Q: What does HSE06 give for an Al atom occupying a Hf lattice site paired with an Al atom occupying a Hf lattice site in monoclinic HfO2 (No. 14) (charge -1, spin 1/2, about C1 symmetry, nucleus: O with 1 Al at 1.92 Å and 1 Hf at 2.18 Å, with the most spin) (remark: this charge is never the stable one)?
A: The isotropic ¹⁷O hyperfine constant A_iso is -59.7 MHz, the electron–nuclear dipolar coupling constant T for ¹⁷O (A∥ = A_iso + 2T) is -115 MHz, the ¹⁷O nuclear quadrupole coupling e²Qq/h is -12.8 MHz, the quadrupole asymmetry parameter is 0.49, the site spin magnetisation (Voronoi-cell integration) is 0.752 electrons and the net s-electron spin within the atom's projector augmented-wave sphere is 0.013 electrons.

Q: What does DD-PBE0 on HSE06 geometries give for a Ti atom occupying a Zr lattice site paired with an O vacancy in monoclinic ZrO2 (charge 0, spin 1, on the O site with 3 Zr at a mean 2.09 Å, about C1 symmetry, nucleus: O with 2 Zr at 2.03 to 2.09 Å and 1 Ti at 2.04 Å, 2.04 Å from the atom with the most spin)?
A: The isotropic ¹⁷O hyperfine constant A_iso is 2.50 MHz, the electron–nuclear dipolar coupling constant T for ¹⁷O (A∥ = A_iso + 2T) is -1.52 MHz, the ¹⁷O nuclear quadrupole coupling e²Qq/h is 1.11 MHz and the site spin magnetisation (Voronoi-cell integration) is 0.031 electrons.

Q: What does HSE06 give for a Ga atom occupying a Hf lattice site paired with an Y atom occupying a Hf lattice site in HfZrO4 (No. 7) (polar orthorhombic phase, Hf and Zr in alternate (001) planes, charge -1, spin 1/2, about C1 symmetry, nucleus: O with 1 Zr at 2.06 Å, 1 Hf at 2.10 Å and 1 Y at 2.15 Å, 2.92 Å from the atom with the most spin) (remark: a lower, rearranged state exists)?
A: The isotropic ¹⁷O hyperfine constant A_iso is -3.96 MHz, the electron–nuclear dipolar coupling constant T for ¹⁷O (A∥ = A_iso + 2T) is -3.70 MHz, the ¹⁷O nuclear quadrupole coupling e²Qq/h is 1.42 MHz, the quadrupole asymmetry parameter is 0.87, the site spin magnetisation (Voronoi-cell integration) is 0.020 electrons and the net s-electron spin within the atom's projector augmented-wave sphere is 0.001 electrons.

Q: What does HSE06 give for an In atom occupying a Ga lattice site paired with a Mg atom occupying a Ga lattice site in beta-Ga2O3 (No. 12) (charge +1, spin 1, on the Ga site with 6 O at a mean 2.00 Å and the Ga site with 6 O at a mean 2.00 Å, about C1 symmetry, nucleus: O with 2 Ga at 1.91 to 2.10 Å and 1 Mg at 2.12 Å, 3.17 Å from the atom with the most spin)?
A: The isotropic ¹⁷O hyperfine constant A_iso is -26.4 MHz, the electron–nuclear dipolar coupling constant T for ¹⁷O (A∥ = A_iso + 2T) is -64.6 MHz, the ¹⁷O nuclear quadrupole coupling e²Qq/h is -14.0 MHz, the quadrupole asymmetry parameter is 0.43, the site spin magnetisation (Voronoi-cell integration) is 0.874 electrons and the net s-electron spin within the atom's projector augmented-wave sphere is 0.013 electrons.